First-principles data

According to Boltzmann transport with scattering in proportion to the density of states (r²SCAN's bands fitted to HSE06's, with spin-orbit coupling), Bi2 Sr1 Te4 (R3̄m, no. 166) (temperature: 600, bands: hse06) has an undoped Seebeck coefficient at 600 K (scattering rate proportional to the DOS) of -280 μV/K.